First-principles data

According to r²SCAN+rVV10, barium strontium bismuth oxide (Ba2Sr2Bi2O) (No. 139) has an energy above hull (E_hull) of 0.0 meV per atom, an E_coh of 4.11 eV/atom, a density of 6.22 g/cm³ and a formation energy with SOC of -1.767 eV/atom.
According to DFT (r2SCAN), calcium magnesium rhodium germanide (CaMgRhGe2) (No. 119) has a mean net atomic charge of Ca from Bader analysis of 1.40 e, a mean net atomic charge of Mg from Bader analysis of 1.58 e, a mean net atomic charge of Rh from Bader analysis of -1.00 e and a mean net atomic charge of Ge from Bader analysis of -0.99 e.
According to DFT (r2SCAN), the Cu-Al compound Cu4Al (No. 198) has a mean net atomic charge of Cu from Bader analysis of -0.43 e and a mean net atomic charge of Al from Bader analysis of 1.72 e.
At the r²SCAN+U+rVV10 level, manganese vanadium oxide (Mn5VO12) (No. 12) shows a 3d orbital population per Mn atom (occupied states) of 4.8, a centre of gravity of the occupied Mn 3d states with respect to the top of the valence band of -4.79 eV, a 3d orbital population per V atom (occupied states) of 2.9, a centre of gravity of the occupied V 3d states with respect to the top of the valence band of -3.58 eV, a 2p orbital population per O atom (occupied states) of 4.8 and a centre of gravity of the occupied O 2p states with respect to the top of the valence band of -3.81 eV.
At the DFT (r2SCAN) level, tantalum zinc carbide (Ta3ZnC2) (No. 194) shows an average interband ε₂ between 800 and 2500 nm of 33.
According to r²SCAN with spin–orbit coupling, 4BS (pentalead tetraoxide sulphate) has a spin-splitting energy ΔE (VB) of 0.00 meV, a valence-band spin-splitting strength α_v of 0.00 eV Å, a spin-orbit-induced spin splitting in the conduction band of 0.00 meV and a linear spin-splitting coefficient of the conduction band of 0.00 eV Å.
At the DFT (r2SCAN) level, the Ca-Pd compound Ca2Pd (No. 140) shows a first-neighbor distance r(Ca–Pd) of 3.08 Å.
According to DFT (r2SCAN), zinc tantalum oxide (Zn4Ta2O9) (No. 60) has a tantalum electric field gradient (V_zz) of 8.10 ×10²¹ V/m², a (V_xx − V_yy)/V_zz at the Ta site of 0.65, a magnitude of the Ta quadrupole coupling constant of 621 MHz and a highest Ta NQR frequency of 127 MHz.
At the r²SCAN shifted to the HSE06 gap level, GeSi3 (P-4m2) shows a n_⊥c (λ = 589 nm) of 3.86 and a n_c(589 nm) of 3.87.
At the r²SCAN+U level, RbYPuCl6 (P-31c) shows a rubidium electric field gradient (V_zz) of -0.29 ×10²¹ V/m², a (V_xx − V_yy)/V_zz at the Rb site of 0.00, a magnitude of the Rb quadrupole coupling constant of 0.943 MHz, a highest Rb NQR frequency of 0.471 MHz, an yttrium electric field gradient (V_zz) of -0.144 ×10²¹ V/m² and a (V_xx − V_yy)/V_zz at the Y site of 0.00.
According to DFT (r2SCAN), the La-Ru-In compound La5RuIn2 (No. 55) has an unscreened Drude plasma energy of 2.10 eV, a lowest principal unscreened plasma frequency of 2.02 eV, a lowest plasmon energy of 11.36 eV, a localized surface plasmon resonance quality factor −ε_1/ε_2 at 633 nm of 0.01, a solar absorptance of an opaque sample of 44 % and a visible light transmittance of a 10 nm film of 24 %.
According to DFT (r2SCAN), MgNiRuP2 (I-4m2) has a volume of 13.9 Å³/atom.
According to r²SCAN+rVV10, UHIBr (No. 160) has an ab-plane hole mass of 14 m_0.
At the r²SCAN+U level, indium vanadium fluoride (In2VF4) (No. 55) shows a calculated band gap E_g of 0.00 eV.
According to r²SCAN+rVV10 shifted to the HSE06 gap, C10H11Cl2N3Pd (P-1) has a RI at 589 nm (vibration direction 22° from a) of 1.68, a principal index of refraction at λ = 589 nm with vibration direction 30° from c of 1.90 and a refractive index n for 589 nm light polarised nearly perpendicular to (010) of 1.93.
At the DFT (r2SCAN) level, manganese scandium selenide (MnSc3Se6) (No. 146) shows a bulk modulus of 67 GPa.